Q: What does DD-r2SCANH give for orthorhombic O5STi [Pnma]?
A: The DD-r²SCANH Eg(min. direct) − Eg(fundamental) is 0.00 eV.